With PBEsol, we obtain for Mg6Cd2Zn4Te3Se9 (Pm) an average of the 4 shortest interatomic distances from the Se site of 2.561 Å. With r2SCAN, we obtain for CdMnSe$_{2}$ (Cm, no. 8) an average of the 4 shortest interatomic distances from the Se site of 2.600 Å. With r2SCAN, we obtain for MgHg2Se3 (Cc) an average of the 4 shortest interatomic distances from the Se site of 2.644 Å. With HSE06, we obtain for Cu$_{3}$AgCd$_{2}$Si$_{2}$Se$_{8}$ (C2, no. 5) an average of the 4 shortest interatomic distances from the Se site of 2.489 Å. Calculations on Mg$_{3}$CdZn$_{2}$Se$_{6}$ (Cm, no. 8) with HSE06 yield an average of the 4 shortest interatomic distances from the Se site of 2.555 Å. Calculations on C$_{6}$H$_{8}$N$_{2}$O$_{2}$Se (P2$_{1}$/c, no. 14) with rVV10 yield an average of the 4 shortest interatomic distances from the Se site of 1.773 Å.